Calculations on hydrogen interstitial (H_i) in amorphous In-Si oxide with In:Si = 14:1 (152-atom supercell, sample 3, EF at the CBM, referenced to ½H₂) with HSE06 (remark: a learned potential made the glass; not checked against measurements; the trap may ionise in a larger cell; includes a lasting rearrangement of the glass) yield an energy of formation at the most favourable site as a hydroxyl group with two neighbouring trapped electrons (charge -1) of 0.24 eV. With DD-PBE0, we obtain for hydrogen interstitial (H_i) in amorphous In-Ti oxide with In:Ti = 5:1 (155-atom supercell, sample 1, EF at the CBM, referenced to ½H₂) (remark: a learned potential made the glass; not checked against measurements; includes a lasting rearrangement of the glass) an energy of formation at the most favourable site as a hydroxyl group with two neighbouring trapped electrons (charge -1) of -0.73 eV. With r2SCAN, we obtain for hydrogen interstitial (H_i) in amorphous In-Sn oxide with In:Sn = 9:1 (153-atom supercell, sample 6, EF at the CBM, referenced to ½H₂) (remark: a learned potential made the glass; not checked against measurements) a ΔEf of the most stable configuration among the sites, q = +1 of -1.98 eV and a formation energy at the energetically preferred site for net charge -1, taking only the hydride form for the -1 state of 1.40 eV. Calculations on hydrogen interstitial (H_i) in amorphous In₂O₃ (180-atom supercell, sample 6, EF at the CBM, referenced to ½H₂) with HISS (remark: a learned potential made the glass; not checked against measurements) yield a ΔEf of the most stable configuration among the sites, q = +1 of -1.48 eV. With HSE06, we obtain for interstitial H in amorphous InGaZnO4 of low density (4.75 g/cm³) (168-atom sample no. 3, Fermi level at the conduction band minimum, against ½H2) (remark: a learned potential made the glass; not checked against measurements) an energy of formation at the most favourable site as a hydroxyl group with two neighbouring trapped electrons (charge -1) of -0.27 eV. With r2SCAN, we obtain for hydrogen interstitial (H_i) in amorphous In-Hf oxide with In:Hf = 5:1 (155-atom supercell, sample 5, EF at the CBM, referenced to ½H₂) (remark: a learned potential made the glass; not checked against measurements) a ΔEf of the most stable configuration among the sites, q = +1 of -1.03 eV, a formation energy at the energetically preferred site for net charge -1, taking only the hydride form for the -1 state of 0.88 eV and an energy of formation at the most favourable site as a hydroxyl group with two neighbouring trapped electrons (charge -1) of 0.47 eV.